DFT results

1. Ag₆AuBi (P4/mmm, No. 123): r2SCAN absorptive part ε2 of the interband dielectric function averaged from 800 to 2500 nm 43
2. La₂SnSe (Cmcm, No. 63): r2SCAN+rVV10 absorptive part ε2 of the interband dielectric function averaged from 800 to 2500 nm 21
3. TiTaPdCu (P4mm): r2SCAN absorptive part ε2 of the interband dielectric function averaged from 800 to 2500 nm 25
4. HfCu₄Si₂ (P4₂/mnm, No. 136): r2SCAN absorptive part ε2 of the interband dielectric function averaged from 800 to 2500 nm 38
5. La₄Pt₃Ag (Pmm2, No. 25): r2SCAN absorptive part ε2 of the interband dielectric function averaged from 800 to 2500 nm 21
6. Ba₂RhIr (Amm2, No. 38): r2SCAN absorptive part ε2 of the interband dielectric function averaged from 800 to 2500 nm 13
7. SrGa₂Al₂ (P4/nmm, No. 129): r2SCAN absorptive part ε2 of the interband dielectric function averaged from 800 to 2500 nm 21
8. TiNbC₂ (P4/mmm, No. 123): r2SCAN absorptive part ε2 of the interband dielectric function averaged from 800 to 2500 nm 8.8
9. Y₃PtSi₃ (C2/m, No. 12): r2SCAN absorptive part ε2 of the interband dielectric function averaged from 800 to 2500 nm 27
10. EuNiAl4Si2 (P4/mmm): r2SCAN absorptive part ε2 of the interband dielectric function averaged from 800 to 2500 nm 26
11. ScNi₂Pt (P4/mmm, No. 123): r2SCAN absorptive part ε2 of the interband dielectric function averaged from 800 to 2500 nm 23
12. Nb₅AlSn₂ (I4/mcm, No. 140): r2SCAN absorptive part ε2 of the interband dielectric function averaged from 800 to 2500 nm 41
13. SrNiIrCu (R3m, No. 160): r2SCAN absorptive part ε2 of the interband dielectric function averaged from 800 to 2500 nm 26
14. SrLaGaGe (Amm2, No. 38): r2SCAN absorptive part ε2 of the interband dielectric function averaged from 800 to 2500 nm 19
15. La2RhIn (Cmcm): r2SCAN absorptive part ε2 of the interband dielectric function averaged from 800 to 2500 nm 32
16. Hf2TiNiIr2Al3 (Amm2): r2SCAN absorptive part ε2 of the interband dielectric function averaged from 800 to 2500 nm 33
17. ScZr₂Ru₄Ga (R-3m, No. 166): r2SCAN absorptive part ε2 of the interband dielectric function averaged from 800 to 2500 nm 37
18. Sr₂PdSi₂ (C2/m, No. 12): r2SCAN absorptive part ε2 of the interband dielectric function averaged from 800 to 2500 nm 18
19. NbRuRhAu (Pmmm, No. 47): r2SCAN absorptive part ε2 of the interband dielectric function averaged from 800 to 2500 nm 42
20. HfPdCuAl (P-6m2, No. 187): r2SCAN absorptive part ε2 of the interband dielectric function averaged from 800 to 2500 nm 29
21. BaZnSn₂ (Cmcm, No. 63): r2SCAN absorptive part ε2 of the interband dielectric function averaged from 800 to 2500 nm 24
22. NbCo₉Al₂ (P4/mmm, No. 123): r2SCAN absorptive part ε2 of the interband dielectric function averaged from 800 to 2500 nm 38
23. Y₃Al₂Sn₂ (Immm, No. 71): r2SCAN absorptive part ε2 of the interband dielectric function averaged from 800 to 2500 nm 16
24. Zr₂Au₆In (C2/m, No. 12): r2SCAN absorptive part ε2 of the interband dielectric function averaged from 800 to 2500 nm 34
25. KU₂Se₆ (Immm, No. 71): r2SCAN+rVV10 absorptive part ε2 of the interband dielectric function averaged from 800 to 2500 nm 6.7
26. Au₆ZnGa₂ (C2/m, No. 12): r2SCAN absorptive part ε2 of the interband dielectric function averaged from 800 to 2500 nm 59
27. SrLaGa3 (Cmcm): r2SCAN absorptive part ε2 of the interband dielectric function averaged from 800 to 2500 nm 21
28. Pt₂TiSn (Cmcm, No. 63): r2SCAN absorptive part ε2 of the interband dielectric function averaged from 800 to 2500 nm 33
29. La₂TiPt₄Si₃ (P-4m2, No. 115): r2SCAN absorptive part ε2 of the interband dielectric function averaged from 800 to 2500 nm 30
30. antiperovskite Pr₃InN (Pm-3m, No. 221): r2SCAN+rVV10 absorptive part ε2 of the interband dielectric function averaged from 800 to 2500 nm 11
31. BaLa₃Se₄ (P6₃/mmc, No. 194): r2SCAN+rVV10 absorptive part ε2 of the interband dielectric function averaged from 800 to 2500 nm 11
32. NaLaCo₄P₄ (P4/mmm, No. 123): r2SCAN absorptive part ε2 of the interband dielectric function averaged from 800 to 2500 nm 27